Simulation summary

reaction Ta(HN(CH3)2)(N(CH3)2)(NH2)* → Ta(N(CH3)2)(NH2)* + HN(CH3)2* on N-terminated ε-TaN(10-11)
functional: harmonic transition-state theory on RPBE//rev-vdW-DF2
log10 of the forward rate constant in s⁻¹ (200 °C): 11.3
log10 of the forward rate constant in s⁻¹ (300 °C): 11.9
log10 of the forward rate constant in s⁻¹ (400 °C): 12.3
log10 of the backward rate constant in s⁻¹ (300 °C, per site at unit coverages): 4.3

bare Mo(110), reaction Hf(NMe2)4 → C8H23HfN4* + H* (by C-H scission; Hf(NMe2)4 = tetrakis(dimethylamido)hafnium) at a full inhibitor layer of acetylacetone (enol) (bound by Hacac → C5H7O2* + ½ H2; 3.3 per nm²), less one molecule per cell,, 1.54 nm² cell
functional: r²SCAN+rVV10
remark: not checked against measurements; from a constrained structure, not a true saddle
transition-state energy (relative to the separated reactants): 0.01 eV
activation barrier (from the adsorbed state): 0.84 eV
shift of the transition-state energy by the inhibitor (inhibited less uninhibited surface, each at its best site): 3.26 eV

low-density amorphous InGaZnO$_4$ (4.75 g/cm³), O atom (neighbours Zn at 1.79 Å (which has 3 O), Ga at 1.87 Å (4 O), In at 2.39 Å (6 O); 3.52 Å from the defect) at an O vacancy (charge +1; the missing O was bonded to 1 In, 1 Ga and 2 Zn; nearest metals Zn at 2.1 Å, Ga at 2.2 Å, In at 2.4 Å, Zn at 2.9 Å and Zn at 2.9 Å)
functional: r2SCAN
remark: not checked against measurements; a learned potential made the glass; this form is never the stable one in HSE06
isotropic ¹⁷O hyperfine coupling: -20.4 MHz
principal ¹⁷O hyperfine value (smallest in size): -12.1 MHz
principal ¹⁷O hyperfine value (middle in size): -12.2 MHz
principal ¹⁷O hyperfine value (largest in size): -37.0 MHz

α-Al$_2$O$_3$ in #167, interstitial N (N$_\text{i}$) diffusion, path: the lowest for long-range travel, charge -3
functional: PBEsol
remark: not checked against measurements
lowest principal value of the saddle's elastic dipole less the ground state's orientation average (positive if it expands the crystal): -5.8 eV
middle principal value of the saddle's elastic dipole less the ground state's orientation average (positive if it expands the crystal): 1.6 eV
highest principal value of the saddle's elastic dipole less the ground state's orientation average (positive if it expands the crystal): 10.6 eV

clean Pt(111) surface, MoCl5 adsorbed on a full inhibitor layer of bis(dimethylamino)dimethylsilane (bound by SiMe2(NMe2)2 → SiC6H17N2* + ½ H2; 1.2 per nm²), 1.67 nm² of surface per supercell
functional: r²SCAN+rVV10
shortest distance from the molecule's Cl to the surface's Pt: 2.41 Å
shortest distance from the molecule's Mo to the surface's Pt: 2.53 Å
height of the precursor's Mo above the undisturbed layer's top heavy atom: -2.6 Å
net Bader charge of the adsorbed molecule: -0.76 e

3C-SiC in #216, Zn dopant on a C site (Zn$_\text{C}$)
functional: r2SCAN
remark: the spin is unsure
unpaired electrons (charge +4): 0.0
unpaired electrons (charge +3): 1
local moment on the Zn atom (charge +3, in its PAW sphere): 0.18 μB

NiSi in Pnma, interstitial Ga
functional: optB86b-vdW on r²SCAN geometries
remark: not checked against measurements; it pushes an atom of Ni off its site
solution energy (against bulk Ga): 2.67 eV

monoclinic AuAl in #11, Al self-interstitial (Al$_\text{i}$), split Al interstitial at an Al-sublattice site, approximately along ⟨010⟩, in the cell with β = 92°
functional: r²SCAN + dilute-defect thermodynamics
remark: not checked against measurements
effective (Arrhenius) formation energy at 300 °C (stoichiometric crystal): 2.03 eV
effective (Arrhenius) formation energy at 300 °C (0.2 at.% excess Al): 1.60 eV
effective (Arrhenius) formation energy at 300 °C (0.2 at.% excess Au): 2.59 eV

amorphous Si$_3$N$_4$ with NH$_2$ and NH surface densities of 4.3 and 4.3 nm⁻², etch step (*N)2(*NH)Si(NH2) + H2O(g) → (*N)(*NH)Si(NH2)(OH) + *NH (H2O breaking the Si-N back bond (to *N)), Si site with initial Si-N bond lengths of 1.71, 1.71, 1.81 and 1.85 Å, cleavage of the 1.85 Å bond, 1.16 nm² surface cell
functional: r²SCAN+rVV10
remark: this method missed its lab check on barriers; a higher saddle may lie on the way; its edge-sharing tetrahedra may be unusually reactive; one patch of a glass that a learned potential made; one site of one small amorphous model; the surface is metastable, as it has a lower form
activation barrier (from the adsorbed state): 1.45 eV
transition-state energy (relative to the separated reactants): 0.72 eV
reverse barrier: 2.73 eV

polar orthorhombic (Pca21) HfO$_2$ with 50% Zr on the cation sites, the dopants filling adjacent cation planes in turn, normal to the b axis, fully relaxed Hf$_{16}$Zr$_{16}$O$_{64}$ supercell, single-domain, x_1 along the long axis and x_3 along P, with P referenced to fluorite
functional: HSE06
remark: not checked against measurements
elastic constant C44: 95 GPa
elastic constant C55: 88 GPa
elastic constant C66: 130 GPa

Si, substitutional S atom adjacent to a Ni interstitial defect (S$_\text{Si}$–Ni$_\text{i}$), overall spin moment 0 μB when the defect charge is 0, 1 μB when it is -1, metastable arrangement when it is 0
functional: HSE06 + one-dimensional multiphonon theory
remark: it has rearranged away from the named sites; from an extrapolated curve; other routes probably dominate; such values missed their lab check badly, and real capture can be far faster
direct multiphonon capture cross-section at 300 K (electron capture at charge 0): 6.4e-18 cm²
direct multiphonon capture cross-section at 150 K (electron capture at charge 0): 6.2e-19 cm²
direct multiphonon capture cross-section at 450 K (electron capture at charge 0): 2.4e-17 cm²
direct multiphonon capture coefficient at 300 K (electron capture at charge 0): 1.3e-10 cm³/s
activation energy of the capture cross-section near 300 K (electron capture at charge 0): 0.09 eV

AlN, P dopant on an Al site (P$_\text{Al}$), charge -3, spin 1/2, about C1 symmetry, nucleus: P with 1 N at 1.81 Å and 3 Al at 2.43 to 2.55 Å, part of the defect and with the most spin
functional: PBEsol on HSE06 geometries
remark: this charge is never the stable one; the isotropic part lacks core polarization; in a test radical the isotropic part was over 25% off the all-electron value
isotropic ³¹P hyperfine coupling a: 419 MHz
axial ³¹P hyperfine coupling b (A∥ = a + 2b): 193 MHz

polar orthorhombic (Pca21) ZrO2 with Ge on 6.25% of the cation sites, (001) film at -3% biaxial strain, one quasi-random Zr30Ge2O64 cell, uniform polarization reversal through the tetragonal structure
functional: PBEsol
remark: not checked against measurements
switching barrier: 41.7 meV per formula unit
energy of the reversed state relative to the start, with the dopants left in place: 9.4 meV per formula unit
spontaneous polarization (half the charge switched along c): 57.2 μC/cm²

the reaction CH3OH* → CH3* + OH* on Rh(111) precovered with 6.0 Cl per nm², 1.01 nm² cell
functional: RPBE//rev-vdW-DF2
remark: not checked against measurements
reaction energy (each species adsorbed separately): 0.46 eV

Be-doped wurtzite ZnO with Be on 50% of cation sites, unstressed single-domain crystal, disorder represented by a single Zn$_{24}$Be$_{24}$O$_{48}$ quasirandom cell
functional: r²SCAN+rVV10
remark: not checked against measurements
elastic constant C11: 277 GPa
elastic constant C12: 134 GPa
elastic constant C13: 119 GPa
elastic constant C33: 281 GPa
elastic constant C44: 69 GPa

amorphous In-Ga-Zn oxide (In:Ga:Zn = 1:3:2), O atom (bonded to 2 In, 1 Ga and 1 Zn; to 1 In, 1 Ga and 1 Zn without the defect; 2.40 Å from the defect) at an O vacancy (charge 0; the missing O was bonded to 1 In and 3 Ga; nearest metals Ga at 1.4 Å, Ga at 1.5 Å, Ga at 2.4 Å, In at 2.4 Å and Ga at 3.2 Å)
functional: r2SCAN
remark: not checked against measurements; a learned potential made the glass; with the core hole its sign may differ
initial-state O 1s binding-energy shift (relative to its element's mean in the defect-free film): 0.16 eV
initial-state O 1s binding-energy shift (relative to the same atom without the defect): 0.42 eV